DFT results

PET-OMat-S (machine-learned potential) run on Nb₄Ga₃ in I4/mmm finished: C44 = 8.61 GPa, ν (Hill average) = 0.406
SevenNet-0 (machine-learned potential) run on HfMgTi2Sb2 in I4mm finished: volume = 21.0 Å³/atom
r2SCAN run on Al3NbO7 in Pnma (remark: without LO-TO splitting) finished: top zone-centre optical mode = 1069 1/cm
SevenNet-0 (machine-learned potential) run on BaMg4GeSi2 in P4/mmm (remark: without LO-TO splitting) finished: top zone-centre optical mode = 305 1/cm